Simulation summary

We ran GGA-PBE on Fe3Co2Ni(1 0 0) [Cmmm] (3.8 Å thin film) and found that its net magnetization is 2.16 Bohr magnetons per atom.